DFT results

hydroxylated wurtzite ZnO(0001), with 5.6 bridging OH per nm², reaction HfCl4 → HfCl3* + Cl*, 1.08 nm² cell by HSE06-D3(BJ)//r2SCAN+rVV10 (remark: r2SCAN+rVV10 missed its lab check on barriers; the polar slab has an unscreened field) -> transition-state energy (relative to the separated reactants) -3.58 eV
the reactant complex of the gas-phase ligand exchange RhCl(CO)2 + SiH2I2 → RhI(CO)2 + SiH2ClI, singlet by r2SCAN-D4//ωB97X-D3(BJ) (remark: not checked against measurements) -> enthalpy at 298 K relative to the separated reactants -84.0 kJ/mol
amorphous In-Ga-Zn oxide (In:Ga:Zn = 1:4:1), O atom (bonded to 2 In and 1 Ga; to 2 In and 2 Ga without the defect; 2.46 Å from the defect) at an O vacancy (charge +2; the missing O was bonded to 1 In and 2 Ga; nearest metals Ga at 1.7 Å, Ga at 2.1 Å, In at 2.8 Å, Zn at 3.0 Å and Ga at 3.4 Å) by r2SCAN meta-GGA (remark: such values missed their lab check; a learned potential made the glass) -> quadrupole coupling C_Q of ¹⁷O 4.17 MHz, field-gradient asymmetry η 0.39
amorphous InGaZnO4 (cooled at 3 K/ps), O atom (bonded to 1 In, 1 Ga and 1 Zn; 3.08 Å from the defect) at an O vacancy holding two H (charge 0; as two H on metals; the missing O was bonded to 2 In and 1 Zn; nearest metals In at 2.0 Å, In at 2.1 Å, Zn at 2.2 Å, Ga at 2.9 Å and Zn at 3.3 Å) by r2SCAN meta-GGA (remark: such values missed their lab check; a learned potential made the glass) -> quadrupole coupling C_Q of ¹⁷O -3.21 MHz, field-gradient asymmetry η 0.71